Simulation summary

- tetragonal scheelite VBiO4: r2SCAN bulk modulus 137 GPa; vs experiment: VBiO4 (C2/c): bulk modulus = 150 GPa
- Ce3AsS5Cl2 in Cc: r2SCAN mean Bader basin volume (Ce) 19.9 Å³, mean Bader basin volume (As) 18.2 Å³, mean Bader basin volume (S) 26.9 Å³, mean Bader basin volume (Cl) 28.9 Å³
- CuPd3O6 in R3: r2SCAN site moments (Cu) -0.35 μB
- ScY2P2 in P4/mbm, no. 127: r2SCAN electrons per atom (filled shells, Y 4d) 2.2, electrons per atom (filled shells, Sc 3d) 1.8, band centre from the Fermi level (filled shells, Sc 3d) -1.87 eV, electrons per atom (filled shells, P 3p) 3.9, band centre from the Fermi level (filled shells, P 3p) -3.54 eV
- Mo2Y2C3 in C2/m, no. 12: r2SCAN elastic constant (C44) 103 GPa, elastic constant (C55) 111 GPa, elastic constant (C66) 112 GPa, elastic constant (C15) 22.9 GPa, elastic constant (C25) 3.1 GPa, elastic constant (C35) 51.2 GPa
- TaGeSb in P4/nmm: r2SCAN nearest neighbours (Ge–Ge) 2.65 Å, nearest neighbours (Ta–Ge) 2.74 Å, nearest neighbours (Ta–Sb) 2.88 Å
- Ga2Pt6Ni in C2/m, no. 12: r2SCAN states at Fermi level with spin-orbit coupling 0.60 per eV per atom
- CuCa2Ge3 in Pmm2, no. 25: r2SCAN mean Bader basin volume (Ca) 14.5 Å³, mean Bader basin volume (Cu) 19.9 Å³, mean Bader basin volume (Ge) 26.8 Å³
- Sn4BiS7 in Cm, no. 8: r²SCAN+rVV10 volume 24.3 Å³/atom
- C13H9ClN2O2 in P2_1, no. 4: r²SCAN+rVV10 nearest neighbours (H–O) 0.99 Å, nearest neighbours (C–H) 1.08 Å, nearest neighbours (C–O) 1.23 Å, nearest neighbours (N–N) 1.26 Å, nearest neighbours (C–C) 1.37 Å, nearest neighbours (C–Cl) 1.74 Å
- PuHBr4 in P-1: r²SCAN+rVV10 effective density of valence states at 300 K 1.7e+21 per cm³, distance to the next valence band of its spin 0.00 eV, distance to the valence top of the other spin 1.71 eV
- Ba2SiTe4 in P21/m: r²SCAN+rVV10 shifted to the HSE06 gap calculated onset above band gap 0.12 eV, onset of direct absorption at 10 per μm 2.84 eV, direct absorption at 589 nm 1.2 per μm, efficiency of an ideal solar cell 0.5 μm thick by direct absorption 20.8 %
- NpCrRa2O6 in Fm-3m, no. 225: r²SCAN+U volume 14.8 Å³/atom
- NpCo2 in R3m: r2SCAN formation energy -0.05 eV/atom
- C13H12O2S2 in P-1: r²SCAN+rVV10 shifted to the HSE06 gap onset of direct absorption at 1 per μm 4.39 eV, calculated onset above band gap 0.06 eV, onset of direct absorption at 10 per μm 4.46 eV, direct absorption at 589 nm 0.00 per μm, efficiency of an ideal solar cell 0.5 μm thick by direct absorption 0.0 %
- C24H32N2O4 in P-1, no. 2: HSE06 calculated band gap 3.48 eV
- Sc4ON3 in Pm-3m, no. 221: r2SCAN plasma frequency 4.53 eV, rms Fermi velocity 7.28 ×10⁵ m/s, resistivity times mean free path 17.6 ×10⁻¹⁶ Ω m²
- Ir2MgCa2 in C2/c, no. 15: r2SCAN mean Bader charge (Ca) 1.34 e, mean Bader charge (Mg) 1.42 e, mean Bader charge (Ir) -2.05 e
- C9H16B10N2 in P-1, no. 2: r²SCAN+rVV10 energy above hull 213 meV/atom, cohesive energy 4.96 eV/atom, density 1.32 g/cm³
- Cu2YLaO4 in P-3m1, no. 164: r2SCAN gap slope with pressure 5.2 meV/GPa, calculated gap slope with log volume -0.59 eV, calculated least direct gap slope with log volume -0.28 eV, hydrostatic bulk modulus 114 GPa
- Sc6SiP2Se3 in C2/m: r2SCAN elastic constant (C46) -7.5 GPa
- Yb2CoS2O14Te2 in P-1, no. 2: HSE06 calculated least direct gap 3.67 eV
- ZnCo2Y2 in C2/c, no. 15: r2SCAN plasma frequency 1.82 eV, rms Fermi velocity 2.32 ×10⁵ m/s, resistivity times mean free path 37.5 ×10⁻¹⁶ Ω m², lowest plasma frequency 1.71 eV, highest plasma frequency 1.90 eV, resistivity times mean free path along best axis 34.8 ×10⁻¹⁶ Ω m²
- HfY2S5 in Pnma, no. 62: r2SCAN electron density of states mass 0.74 m_e, effective density of conduction states at 300 K 1.6e+19 per cm³, distance to the next conduction band 0.38 eV, hole mass 0.75 m_e, hole density of states mass 0.71 m_e, effective density of valence states at 300 K 1.5e+19 per cm³
- Rh2Ni2Y3Si4 in Immm, no. 71: r2SCAN plasma frequency 3.25 eV, rms Fermi velocity 4.08 ×10⁵ m/s, resistivity times mean free path 20.7 ×10⁻¹⁶ Ω m², lowest plasma frequency 2.95 eV, highest plasma frequency 3.67 eV, resistivity times mean free path along best axis 15.5 ×10⁻¹⁶ Ω m²
- Al4RhLa in Pmma, no. 51: r2SCAN absorption of a small sphere in water (400 to 700 nm) 12 μm²/μm³, absorption of a small sphere in water (700 to 1350 nm) 2.9 μm²/μm³
- Au3InGaSn in P21/m: r2SCAN nearest neighbours (Au–Ga) 2.62 Å, nearest neighbours (Au–In) 2.82 Å, nearest neighbours (Au–Sn) 2.82 Å
- SmCH in C2/m, no. 12: r2SCAN daylight through a 10 nm film 47 %, width of hyperbolic range 0.00 eV, mean interband ε2 from 800 to 2500 nm 22
- PaTl5S6 in C2/m, no. 12: r²SCAN+rVV10 states at Fermi level with spin-orbit coupling 0.57 per eV per atom
- Pt3IrY2Si4 in P-4m2, no. 115: r2SCAN resistivity times mean free path along worst axis 21.0 ×10⁻¹⁶ Ω m²
- Rh3PdNa3O8 in R-3m, no. 166: r2SCAN hole mass (in the ab plane) 7.0 m_e, hole mass (along c) 8.6 m_e
- IrSnTe in P2_1, no. 4: r2SCAN elastic constant (C44) 70.7 GPa, elastic constant (C55) 60.2 GPa, elastic constant (C66) 87.8 GPa, elastic constant (C15) 7.2 GPa, elastic constant (C25) -16.6 GPa, elastic constant (C35) -18.2 GPa